DFT results

r2SCAN gives W (space group #229) (isotropic in-plane tensile strain, (100) orientation, out-of-plane lattice spacing optimized) a W–W bond length (most elongated bond, biaxial strain ε = 9%) of 3.452 Å, a W–W bond length (most elongated bond, biaxial strain ε = 9.5%) of 3.468 Å and a W–W bond length (most elongated bond, biaxial strain ε = 10%) of 3.484 Å.